Computed values

Calculations on Zr₃Ti₃MnCo₂Pd₃ (Cmm2) with DFT (LDA) (remark: doubtful: it includes the strain energy of another functional's geometry) yield a formation energy of -0.5 eV per atom. Calculations on Ba2CuSe3 (Immm) with DFT (r2SCAN) yield a formation energy of -1.6 eV per atom. Calculations on Ba4CuZn (P4/mmm) with PET-OMat-S (machine-learned potential) yield a formation energy of -0.1 eV per atom. With RPA@r2SCAN, we obtain for MoAl (Pmma) (remark: doubtful: it includes the strain energy of another functional's geometry) a formation energy of -0.1 eV per atom. With DFT (r2SCAN), we obtain for Na₂KPS₄ (I4̄2m) a formation energy of -1.1 eV per atom. With DFT (LDA), we obtain for SrZn3Ga (I4mm) (remark: doubtful: it includes the strain energy of another functional's geometry) a formation energy of -0.3 eV per atom. With DFT (r2SCAN), we obtain for NaTlSe₂ (P6̄m2) a formation energy of -0.7 eV per atom. With BEEF-vdW, we obtain for Ti2HgBr4 (C2/m) a formation energy of -1.1 eV per atom. Calculations on Ge₃S₅Se (Cm) with DFT (LDA) (remark: doubtful: it includes the strain energy of another functional's geometry) yield a formation energy of -0.3 eV per atom. With DFT (r2SCAN), we obtain for Mo2RuNi (Pmm2) a formation energy of 0.1 eV per atom. Calculations on MoRuAu (I4mm) with DFT-PBEsol yield a formation energy of 0.2 eV per atom. With PET-OMAD-S (machine-learned potential), we obtain for GaAl₂PSb₂ (P3m1) a formation energy of -0.2 eV per atom. Calculations on Mg₅ZnS₂Te₄ (P3m1) with r2SCAN+SOC yield a formation energy of -1.1 eV per atom. With DFT (LDA), we obtain for Hf₂V₂CN₃ (P4/mmm) (remark: doubtful: it includes the strain energy of another functional's geometry) a formation energy of -1.5 eV per atom. With DFT (r2SCAN), we obtain for Sr₂NiCuAs₂ (P6̄m2) a formation energy of -0.9 eV per atom. With DFT (r2SCAN), we obtain for Pd3Si2 (P-3m1) a formation energy of -0.5 eV per atom. With r2SCAN-L, we obtain for CdCu₂GeTeSe₃ (Cm) a formation energy of -0.3 eV per atom. With DFT (r2SCAN), we obtain for ScMo2B4 (Immm) a formation energy of -0.7 eV per atom. Calculations on KNaZn₂As₂ (P3̄m1) with r2SCAN+D3(BJ) (remark: doubtful: it includes the strain energy of another functional's geometry) yield a formation energy of -0.6 eV per atom. Calculations on In2Ga3N5 (Imm2) with DFT-PBEsol yield a formation energy of -0.3 eV per atom. With hybrid DFT (HSE06), we obtain for ZnCd₃S₂Se₂ (R3m) a formation energy of -0.6 eV per atom. Calculations on ScInSe3 (P21/m) with PET-OMAD-S (machine-learned potential) yield a formation energy of -1.1 eV per atom. Calculations on Zr₂TiTe₆ (R3̄) with BEEF-vdW yield a formation energy of -0.8 eV per atom. Calculations on LaInSe₂ (R3m) with PET-OMat-S (machine-learned potential) yield a formation energy of -1.3 eV per atom.